Calculated properties

formula, symmetry, system, method, remark, result
reaction Ni(tmeda)Cl2* → Ni(CH3N(CH2)CH2CH2N(CH3)CH3)Cl2* + H* on Ni/Si-terminated NiSi(111) precovered with 2.6 H per nm², -, "1.54 nm² cell, tmeda: tetramethylethylenediamine", RPBE//rev-vdW-DF2, "an adsorbed state may be short-lived; only an estimate, as no saddle converged; may be bound too weakly, as this method favours another spin", activation barrier from the adsorbed reactant 2.45 eV
amorphous indium zinc oxide with an atomic In:Zn ratio of 5:1, -, "O atom (bonded to 3 In and 1 Zn; 3.10 Å from the defect) at an O vacancy (charge 0; the missing O was bonded to 3 In; nearest metals In at 1.6 Å, In at 1.7 Å, In at 2.0 Å and In at 3.8 Å)", r2SCAN, not checked against measurements; a learned potential made the glass; with the core hole its sign may differ, initial-state O 1s binding-energy shift (relative to its element's mean in the defect-free film) 0.31 eV; initial-state O 1s binding-energy shift (relative to the same atom without the defect) 0.15 eV
α-aluminum oxide, -, "Ga at the Al position complexed with Ge at the Al position, charge 0, spin 1/2, about C3 symmetry, nucleus: Al with 6 O at 1.84 to 1.99 Å, 3.47 Å from the atom with the most spin, mean of 3 alike", r2SCAN on HSE06 geometries, this charge is never the stable one; the isotropic part lacks core polarization, isotropic ²⁷Al hyperfine coupling a 3.63 MHz; axial ²⁷Al hyperfine coupling b (A∥ = a + 2b) 0.71 MHz
MgZnO2 (Pmc21) with Cl on 6.25% of the O sites (2.6×10²¹ cm⁻³), -, "ordered alloy, periodic array of neutral dopants, site beside 2 Mg and 2 Zn, at the undoped r2SCAN lattice, site symmetry m", r2SCAN, "not checked against measurements; another form is close in energy, and other methods may prefer it", mean nearest-neighbor distance of Cl 2.407 Å; shortest nearest-neighbor distance of Cl 2.377 Å; longest nearest-neighbor distance of Cl 2.489 Å; displacement of Cl from the lattice site 0.12 Å; mean nearest-neighbor distance of the replaced atom in the undoped host 1.977 Å; mean linear lattice strain if the cell were freed 1.560 %
ferroelectric lithium niobate, -, Zr at the Nb position, r2SCAN, -, Bader charge of the Zr atom (defect charge +1) 2.68 e
amorphous InGaZnO4, -, "O atom (neighbours Ga at 2.01 Å (which has 5 O), Ga at 2.02 Å (6 O), In at 2.15 Å (6 O), Zn at 2.18 Å (4 O); 2.83 Å from the defect) at an O vacancy holding one H (charge 0; as H on metal; the missing O was bonded to 1 In, 1 Ga and 1 Zn; nearest metals Ga at 1.9 Å, Zn at 1.9 Å, In at 2.5 Å, Ga at 2.6 Å and In at 2.9 Å)", r2SCAN, a learned potential made the glass; it may ionize in a larger cell; this form is never the stable one in HSE06, net s spin on the atom (in its PAW sphere) 0.007 electrons; net p spin on the atom (in its PAW sphere) 0.052 electrons
(101) face of α-cristobalite (SiO2) bearing 4.9 single silanols (≡Si–OH) per square nanometre, -, "reaction O-WF5* + Me2NNH2 → O-WF4(NHNMe2)* + HF (co-reactant's ligand exchange; following O-H* + WF6 → O-WF5* + HF; the grafted W is bonded to one O of the surface), cell area 1.63 nm²", r2SCAN+rVV10, -, W-N distance at the transition state (a bond that the reaction forms) 2.08 Å; H-O distance at the transition state (a bond that the reaction forms) 1.17 Å; H-F distance at the transition state (a bond that the reaction forms) 1.12 Å; N-H distance at the transition state (a bond that the reaction breaks) 1.33 Å; O-H distance at the transition state (a bond that the reaction breaks) 1.23 Å; W-F distance at the transition state (a bond that the reaction breaks) 2.35 Å
"La:Hf0.5Zr0.5O2 in the antipolar Pbca phase, 12.5 cation% La, with compensating V_O on 3.12% of O sites", -, "epitaxially strained to the (111) plane of the polar phase at +2% biaxial strain, in its own lowest-energy orientation, single Hf14Zr14La4O62 SQS", r2SCAN+rVV10, -, effective coordination number of O 3.2; mean bond length of O 2.158 Å
Hf0.5Zr0.5O2(001) thin-film capacitor (polar Pca2_1 phase) with NbN(001) electrodes at zero bias (short circuit), -, "cation-ordered monodomain film of 8 cation layers, rocksalt NbN electrodes strained to the film lattice, sharp interfaces, P relative to cubic fluorite", LDA on r2SCAN+rVV10 geometries, the same calculation in r2SCAN+rVV10 missed its lab check; the electrode is strained by up to 6.6%; includes any change in the interface's bonding, change in the electron barrier on polarization switching (pointing away from the electrode minus toward it) 1.11 eV
non-crystalline In–Ga–Zn oxide with [In]:[Ga]:[Zn] = 2:1:3, -, nearest metal to an H on metal at interstitial H (charge -1), HSE06 on r2SCAN geometries, "such values missed their lab check, which had only other elements; a learned potential made the glass; some sites include a lasting rearrangement of the glass; most sites probably have a lower form", size of the quadrupole coupling C_Q of ¹¹⁵In (mean over 6 sites where that is In) 350 MHz; size of the quadrupole coupling C_Q of ¹¹⁵In (lowest of 6 sites where that is In) 128 MHz; size of the quadrupole coupling C_Q of ¹¹⁵In (highest of 6 sites where that is In) 494 MHz; scatter (1σ) of the size of the quadrupole coupling C_Q of ¹¹⁵In (over 6 sites where that is In) 123 MHz; size of the quadrupole coupling C_Q of ¹¹⁵In (mean over the 3 sites where it's bonded to 4 O and 1 H) 374 MHz; size of the quadrupole coupling C_Q of ¹¹⁵In (mean over the 3 sites where it's bonded to 5 O and 1 H) 326 MHz
hexagonal vanadium nitride (VN), No. 187, "Ge diffusion by exchange with a vacancy, occupying the V lattice site, associated with a missing V atom", r2SCAN, a structure wasn't relaxed in its final electronic state, Bader charge of Ge (at the transition state) 1.56 e; magnetic moment of Ge (at the transition state) 0.01 μB; relaxation volume (at the transition state) 3.5 Å³; shortest Ge-N distance (at the transition state) 2.07 Å; shortest Ge-V distance (at the transition state) 2.62 Å
AlH2(acac) adsorbed on Al/Cu-terminated η2-CuAl(001) (axes b < c < a), -, acac: acetylacetonate, optB88-vdW//rev-vdW-DF2, the same calculation in rev-vdW-DF2 missed its lab check on binding energies, harmonic free energy of adsorption at 10 Pa (200 °C) -1.34 eV; harmonic free energy of adsorption at 10 Pa (300 °C) -1.02 eV; harmonic free energy of adsorption at 10 Pa (400 °C) -0.70 eV
pristine Rh(111) slab, -, "band of the skeletal bend at CH bonded to two C and Rh (mixed with the antisymmetric Rh-C stretch of CH bonded to two C and Rh; Rh-C stretch of CH bonded to two C and Rh; the 3rd highest in wavenumber of 3 such; one mode per cell) at the reacting site after the step RuCp2 → Ru(C5H5)* + C5H5*, 1.0 nm² surface cell", r2SCAN+rVV10, not checked against measurements; the product may have lower forms, "infrared intensity (per cell, field normal to the surface) 0.0 km/mol"
Ti5Si3, P63/mcm, "Mn5Si3-type structure, in tension along [10-10], other stresses relaxed", PBEsol, -, true tensile stress (at 1% tensile strain) 2.41 GPa; true tensile stress (at 2.5% tensile strain) 5.87 GPa; true tensile stress (at 5% tensile strain) 11.1 GPa; true tensile stress (at 7.5% tensile strain) 15.9 GPa; true tensile stress (at 10% tensile strain) 19.8 GPa; true tensile stress (at 12.5% tensile strain) 23.0 GPa
an O vacancy with added H near the interface of orthorhombic Hf0.5Zr0.5O2(100) on amorphous Al2O3, -, 0.0 Å into the amorphous Al2O3 from interface 1, HSE06, one site in one model, "net spin moment (charge state +1) 0.00 μB; length of the H atom's shortest bond, to Hf (charge state +1) 1.990 Å; intrinsic atomic orbital (IAO) charge of the H atom (charge state +1) -0.29 e"
non-crystalline In–Ga–Zn oxide with [In]:[Ga]:[Zn] = 3:2:1, -, "O atom (bonded to 2 In, 1 Ga and 1 Zn; 3.79 Å from the defect) at interstitial H (charge +1; as a hydroxyl; nearest metals Zn at 2.4 Å, In at 2.5 Å, Zn at 2.5 Å, Ga at 2.6 Å and Zn at 2.7 Å)", HSE06 on r2SCAN geometries, such values missed their lab check; a learned potential made the glass, quadrupole coupling C_Q of ¹⁷O -3.08 MHz